Simulation summary

Crystal & Symmetry & Theory & Mean distance from La to its 6 nearest neighbours [Å] \\
\hline
LaIn2S4 & No. 65 & r2SCAN meta-GGA & 2.852 \\
La6PSb5 & No. 12 & r2SCAN meta-GGA & 3.241 \\